DFT results

| crystal | symmetry | system | functional | remark | result |
|---|---|---|---|---|---|
| reaction Ir(hfac)(CO)2* + H* → Ir(CO)2* + Hhfac* on Ir(100) | - | Hhfac: hexafluoroacetylacetone (enol), hfac: hexafluoroacetylacetonate | harmonic transition-state theory on optB88-vdW//rev-vdW-DF2 | the same calculation in rev-vdW-DF2 missed its lab check on barriers; the saddle is only one stage's, and another may be higher; the barrier may be too low, as DFT didn't follow the whole path; DFT didn't follow the whole path | log10(kf/s⁻¹) at 200 °C, per site at unit coverages 2.5; log10(kf/s⁻¹) at 300 °C, per site at unit coverages 4.4; log10(kf/s⁻¹) at 400 °C, per site at unit coverages 5.8; log10 of the reverse reaction rate per site in s⁻¹ at unit coverages and 300 °C 0.8 |
| 3C-SiC | F-43m | Si on C's site, net spin 1 μB at charge +1 and 0 μB at charge 0 | DFT (r2SCAN) | such values missed their lab check | effective phonon energy at charge +1, +1/0 configuration coordinate 53 meV; reorganization energy in charge state 0, from the optimized geometry of charge state +1 0.25 eV; Huang–Rhys S of the final charge state 0 after a vertical transition at the geometry of charge state +1 3.2; effective phonon energy at charge 0, +1/0 configuration coordinate 67 meV; spectral width of the emission at T = 0 K (e⁻ capture, initial q = +1) 0.36 eV |
| Mo/Si-terminated tetragonal MoSi2(110) with one Si atom 2.3 Å below the surface replaced by Nb | - | - | RPBE on rescaled rev-vdW-DF2 geometries | the same calculation in rev-vdW-DF2 missed its lab check on pure metals | reaction energy ΔE for host + Nb(s) → Nb-substituted host + Si(s) 1.75 eV; seg. energy (ref. like site at depth 4.5 Å, negative favors this site) -0.50 eV |
| zincblende GaP | - | point defect Pd_Ga, total magnetic moment 1 μB for q = -2 and 0 μB for q = -3 | DD-r2SCAN | - | ΔQ (-2/-3) 2.08 amu^½ Å; peak atomic displacement for the -2/-3 charge-state pair 0.09 Å |
| wurtzite GaN | P63mc, No. 186 | Mn_Ga–F_i complex, lowest-energy configuration for each charge state | DFT (r2SCAN) | not checked against measurements | Ω_rel for q = +1 with EF at the valence-band maximum 6.2 Å^3; relaxation volume for q = +1, EF at the CBM 11.9 Å^3; dE_f/dε_∥ ((001) biaxial strain, tension positive, charge state +1, EF = E_VBM) -157 meV/%; dE_f/dε for uniaxial stress ∥ [100] (ε > 0 in tension, q = +1, EF = E_VBM, min. over orientations) -59 meV/%; maximum strain derivative of the defect formation energy over orientations, uniaxial tension along [100], charge state +1, Fermi level at the VBM -41 meV/% |
| added Bi atom in a-Ta75Si25 | - | inserted into the largest voids, then relaxed, average over sites | DFT (r2SCAN) | a learned potential made the glass | Bader charge of Bi at the transition state of the easiest hop -0.73 e; VB(Bi) at the TS of the lowest-Ea hop 23.8 Å^3; local magnetic moment of Bi at the transition state of the lowest-barrier jump 0 Bohr magnetons; first-neighbor distance of Bi at the saddle of the hop with the lowest activation energy 2.69 Å |
| In-Ga-Zn oxide (amorphous, 5:1:6 metal atomic ratio) | - | O atom (bonded to 2 In, 1 Ga and 1 Zn; 3.40 Å from the defect) at an O vacancy with one H 2.0 Å away (charge -1; as H on metal; the missing O was bonded to 1 In, 1 Ga and 1 Zn; the metals nearest to the vacant site are Zn at 1.6 Å, Ga at 1.7 Å, In at 2.3 Å, Zn at 3.4 Å and In at 3.4 Å) | DFT (r2SCAN) | not checked against measurements; a learned potential made the glass; it may ionize in a larger cell; metals trap two of the electrons, and in HSE06 such forms are almost never as stable as charge +1; without the cell's charged background, about 0.2 eV higher per unit of positive charge; with the core hole its sign may differ | initial-state contribution to the O 1s binding energy shift from the average over O atoms in the defect-free film -0.14 eV; initial-state contribution to the O 1s binding energy shift, referenced to the same atom with no defect present -0.27 eV |
| clean Al(111) | - | ordered monolayer of the thiol C18H38S (R-SH → RS* + ½ H2, R = octadecyl), 4.84 molecules/nm², 1 per cell | rev-vdW-DF2 | this kind of calculation missed its lab check; such tilts were far too large | cant angle of the chains from the surface normal 35 degrees |
| cubic In2O3 | - | point defect N_O, charge +2, spin 1/2, about C1 symmetry, nucleus: N with 1 O at 1.39 Å and 3 In at 2.29 to 2.32 Å, part of the defect and with the most spin | hybrid DFT (HSE06) | - | p-projected spin magnetization within the atom's PAW sphere 0.435 electrons |
| the reaction MoBr2* + H* → MoBr* + HBr* on Si-terminated Mo5Si3(110) | - | - | harmonic transition-state theory on optB88-vdW//rev-vdW-DF2 | the same calculation in rev-vdW-DF2 missed its lab check on barriers; no saddle, and the path may rise further | log10(kf/s⁻¹) at 200 °C, per site at unit coverages -11.5; log10(kf/s⁻¹) at 300 °C, per site at unit coverages -6.9; log10(kf/s⁻¹) at 400 °C, per site at unit coverages -3.6; log10 of the reverse reaction rate per site in s⁻¹ at unit coverages and 300 °C 13.1 |
| Ta4N5 | I4/m, No. 87 | point defect Ru_Ta | DFT (r2SCAN) | - | Ru Bader charge 0.98 e; atomic magnetic moment of ruthenium 0 Bohr magnetons; relaxation volume ΔV_rel -0.6 Å^3; minimum Ru-N distance 2.16 Å |
| amorphous In-Ga-O with In:Ga = 1:1 | - | O atom (bonded to 2 In and 1 Ga; 3.51 Å from the defect) at interstitial H (charge -1; as H on metal; nearest metals In at 1.8 Å, In at 2.2 Å, In at 2.5 Å, Ga at 3.0 Å and Ga at 3.2 Å) | DFT (r2SCAN) | not checked against measurements; a learned potential made the glass; usually not the lowest form at this charge; without the cell's charged background, about 0.2 eV higher per unit of positive charge; with the core hole its sign may differ | initial-state contribution to the O 1s binding energy shift from the average over O atoms in the defect-free film -0.45 eV; initial-state contribution to the O 1s binding energy shift, referenced to the same atom with no defect present -0.04 eV |
| h-BN | P63/mmc | B on N's site next to a vacancy of N, at the measured lattice, charge 0, spin 1/2, about Cs symmetry, nucleus: B with 3 B at 1.58 to 1.63 Å, part of the defect and with the most spin | hybrid DFT (HSE06) | in a test radical the isotropic part was over 25% off the all-electron value | isotropic component of the boron-11 hyperfine interaction 0.77 MHz; ¹¹B anisotropic hyperfine constant b (A∥ = a + 2b) 21.2 MHz |
| reaction Cu(hfac)2* → Cu(hfac)* + hfac* on Al/Cu-terminated η2-CuAl(001) (axes b < c < a) | - | hfac: hexafluoroacetylacetonate | optB88-vdW//rev-vdW-DF2 | this method puts whole depositions too far uphill | reaction energy with each species adsorbed separately -1.54 eV |
| amorphous In-Zn-O with In:Zn = 1:5 | - | O atom (bonded to 4 Zn; 3.35 Å from the defect) at an O vacancy (charge 0; the missing O was bonded to 1 In and 3 Zn; nearest metals Zn at 1.7 Å, Zn at 1.9 Å, Zn at 2.0 Å, In at 2.6 Å and Zn at 3.1 Å) | HSE06 on r2SCAN geometries | such values missed their lab check; a learned potential made the glass; it may ionize in a larger cell | NQCC C_Q for ¹⁷O -2.51 MHz |
| α-cristobalite SiO2(101) slab bearing 4.9 single silanols (≡Si-OH) per square nanometer of surface | - | band of the bend of CH bonded to two C and Ir (the highest in wavenumber of 5 such; 3 modes per cell) at the reacting site after the step O-H* + Ir(MeCp)(chd) → O-Ir(chd)* + MeCpH (chd = 1,3-cyclohexadiene), 1.6 nm² supercell | r2SCAN+rVV10 | such values missed their lab check in r2SCAN+rVV10; the product may have lower forms | intensity-weighted mean harmonic frequency 1112 cm^-1; harmonic freq. (deuterated, H → D) 829 cm^-1 |
| protonolysis reaction GeCl4(g) + PH3(g) → GeCl3PH2(g) + HCl(g) | - | - | ωB97X-D3(BJ) | - | Ge–Cl interatomic distance for the bond that reacts in the first reactant 2.11 Å; MBO of the reacting Ge–Cl bond in reactant 1 1.12; q_Hirshfeld(Ge) in the first reactant 0.42 e; internuclear distance of the reacting H–P bond in the second reactant 1.42 Å; H–P Mayer bond order in the second reactant (reacting bond) 0.98 |
| a C dangling bond (backed by three C) near the interface of SiO2 on diamond(111) | - | 0.9 Å into the diamond from interface 2 | hybrid DFT (HSE06) | one site in one model; this method failed its lab check on Si and SiC | transition level above valence band of diamond (0/-1) 3.19 eV |
| oxygen vacancy (V_O) in the vicinity of the Al2O3/Si(001) interface | - | 0.5 Angstrom into the amorphous Al2O3 layer from interface 2, the lower Si(001) surface facing Al2O3, site bonded to 1 Al + 1 Si | HISS | one site in one model; shallow levels aren't counted | Fermi-level-independent charge state within the band gap of Si 0.00 e |
| In-Ga-Zn oxide (amorphous, 1:3:6 metal atomic ratio) | - | Zn atom (bonded to 3 O and 1 H; to 4 O without the defect; 1.93 Å from the defect) at an O vacancy holding two H (charge 0; as two H on metals; the missing O was bonded to 2 Ga and 1 Zn; nearest metals Ga at 1.8 Å, Ga at 1.9 Å, Zn at 2.5 Å, Ga at 2.6 Å and Zn at 3.2 Å) | DFT (r2SCAN) | such values missed their lab check; a learned potential made the glass | ⁶⁷Zn NMR quadrupolar coupling parameter C_Q 40.8 MHz; asymmetry ηQ of the quadrupole coupling tensor 0.47 |
| monoclinic HfO2 | P21/c | Si on Hf's site next to interstitial H, net spin 0 μB at charge +1 and 1 μB at charge 0 | HISS | one charge is never the lowest (negative U) | ΔQ (+1/0) 5.42 amu^½ Å; peak atomic displacement for the +1/0 charge-state pair 0.61 Å |
| AlTi2N | P63/mmc, No. 194 | one F atom captured by the Ti monovacancy, F coordination: 1 Al + 2 Ti, vacancy E_f included, F ref.: HF with H2 evolved, Ti ref.: pure element | RPBE on rescaled r2SCAN geometries | not checked against measurements | heat of solution without zero-point correction 2.98 eV; energy of dissolution (r2SCAN ZPVE included) 2.94 eV |
| elementary step CH3CH2OH* → CH3CHOH* + H* on F-covered Ru(0001) with 11.8 preadsorbed F atoms per nm² | - | 1.02 nm² surface supercell | harmonic transition-state theory on rev-vdW-DF2 | this method missed its lab check on clean surfaces' barriers; includes a transfer of charge that depends on the cell, and is probably overstated | log10 of the reverse reaction rate per site in s⁻¹ at unit coverages and 300 °C -0.9 |
| SiO2 on Si0.75Ge0.25(001) strained to Si | - | Si dangling bond (backed by two Si and one Ge, a model of the Pb1 centre) near the interface, 1.0 Å into the Si0.75Ge0.25 from interface 1, total charge 0, reaction: Si• + H2S → Si-SH + H | DFT (r2SCAN) | one path at one site in one model; an end point may not be fully relaxed; the end is hardly a minimum; only H's modes are counted; not checked against measurements | zero-point vibrational energy (ZPVE) correction to the forward barrier height, with H -0.201 eV; zero-point vibrational energy (ZPVE) correction to the forward barrier height, deuterium case -0.143 eV; change in reverse barrier height due to zero-point energy, H case 0.003 eV; ΔZPE of the reverse barrier with deuterium 0.002 eV; ΔZPE of reaction for H -0.205 eV; ZPE correction to the reaction energy (D) -0.145 eV |